First-principles data

* a shorted capacitor of polar (Pca21) Hf0.5Zr0.5O2 (001) between Mo(110) electrodes, 8 cation planes thick, ordered alloy, bcc Mo strained to fit the film, abrupt single-domain model, polarization counted from cubic fluorite, with 1/2 H added for each outermost cation at its top interface: r²SCAN+rVV10 (remark: not checked against measurements) difference between the polarities in the two interfaces' mean electron barrier (polarized up minus down) 0.27 eV, energy difference between the polarities (polarized up minus down) -0.20 J/m², voltage on the top electrode that makes both polarities equally stable (to first order) 0.18 V
* short-circuited W(110)/Hf0.5Zr0.5O2(001)/W(110) capacitor with a polar Pca2_1 film, bcc W strained to fit an ordered-alloy film of 8 cation layers, sharp interfaces, single domain, P defined relative to cubic fluorite, additional H incorporated at the top-electrode interface (1/2 per outermost cation): r²SCAN+rVV10 (remark: not checked against measurements) difference between the polarities in the two interfaces' mean electron barrier (polarized up minus down) -0.20 eV, energy difference between the polarities (polarized up minus down) -0.13 J/m², voltage on the top electrode that makes both polarities equally stable (to first order) 0.11 V